Calculated properties

With optB88-vdW//rev-vdW-DF2, we obtain for dissociation of adsorbed TaI5 into TaI4* and I* on Al-terminated Al3Ta(110) bearing 5.0 C2H5 per nm² (simulation cell of 1.4 nm² in the surface plane) (remark: the same calculation in rev-vdW-DF2 missed its lab check on clean surfaces' barriers; the layer rearranges into a higher form than its reference, and a lower one may exist; it binds differently on the clean surface) a change in transition-state energy from the clean surface, with both energies relative to the gas of 2.00 eV.

With rev-vdW-DF2, we obtain for the reaction SiH2Cl2* → SiH2Cl* + Cl* on Si-terminated IrSi(011) (axes b < a < c) precovered with 4.4 PF3 per nm² (simulation cell of 1.57 nm² in the surface plane) (remark: this method missed its lab check on clean surfaces' barriers; the clean surface's value is doubtful; it binds differently on the clean surface) a change in transition-state energy from the clean surface, with both energies relative to the gas of 1.03 eV.